DFT results

Within EAM (force field), hexagonal CuPd$_5$ in P-62m, #189 is found to have a B$_0$ of 183 GPa.
Within DFT-r2SCAN, trigonal Al$_2$Ni$_3$PdTi$_2$ in P3m1, #156 (under uniaxial strain of -1% in the [1-100] direction) is found to have a theoretical band gap of 0.0 eV.
rhombohedral C$_3$Mo$_2$NTi$_2$ in R-3m, #166 was studied in AM05, where its mean density of states in a window of roughly ±0.2 eV centred on E$_F$ equals 0.328 states/eV per atom.
tetragonal AgH$_3$K in I4/mmm, #139 was studied in vdW-DF2, where its ΔH$_f$ equals -0.1 eV/atom.
Fe5Ge2 in C2/m (spins ferromagnetic) was studied in DFT-PBEsol, where its mean density of states in a window of roughly ±0.2 eV centred on E$_F$ equals 0.849 states/eV per atom, its near-E$_F$ spin polarization equals -34.02 % and its maximum spin magnetic moment on a single atom equals 2.191 μ_B.
Within DFT-PBEsol, Co2Ag2Cu3 in R3m is found to have a net magnetic moment μ of 0.5 μB per atom.
tetragonal ordered PbS$_{0.4}$Se$_{0.2}$Te$_{0.4}$ in I4mm, #107 (+3% (110) biaxial strain) was studied in DFT-r2SCAN, where its volume equals 33 Å³ per atom.
Within DFT-PBEsol, triclinic Br$_6$GaRb in P1, #1 is found to have a softest optical mode frequency at q = 0 (negative if unstable) of 17.60 1/cm.
C40 TiSi2 in P6222 was studied in DFT (LDA), where its mean density of states in a window of roughly ±0.2 eV centred on E$_F$ equals 0.397 states/eV per atom.
orthorhombic AlCuS$_2$ in Pmn2$_1$, #31 was studied in SG4, where its ΔH$_f$ equals -0.7 eV/atom.
Within OFR2, orthorhombic AlCaGaPd$_5$ in Cmcm, #63 (remark: doubtful: it includes the strain energy of another functional's geometry) is found to have a ΔE relative to the I4mm configuration of -0.373 meV atom⁻¹.
Within DFT-PBEsol, Ti4CdSiC2 in P-6m2 (on the lattice of Ti4InSiC2) is found to have a mean density of states in a window of roughly ±0.2 eV centred on E$_F$ of 0.451 states/eV per atom, a Voigt–Reuss–Hill shear modulus of 94.91 GPa, a Hill-averaged Young's modulus of 234.2 GPa, an elastic stiffness coefficient c$_{11}$ of 290.3 GPa, an elastic stiffness coefficient c$_{12}$ of 79.55 GPa and an elastic stiffness coefficient c$_{13}$ of 75.82 GPa.
tetragonal Ni$_4$Pt in I4/m, #87 (+0.8% (001) biaxial strain) was studied in PBEsol+SOC, where its net magnetic moment μ equals 0.6 μB per atom.
Within SCAN, ThSi2-type BaGe$_2$ is found to have a mean density of states in a window of roughly ±0.2 eV centred on E$_F$ of 0.359 states/eV per atom.
Within evGW@r2SCAN, Mg4SSe2Te in Fmm2 is found to have a theoretical band gap of 4.3 eV.
Within DD-RSH-CAM, rhombohedral GeI$_6$Pb$_2$ in R-3m, #166 is found to have a theoretical lowest direct band-gap energy E$_{dir}$ of 2.723 eV.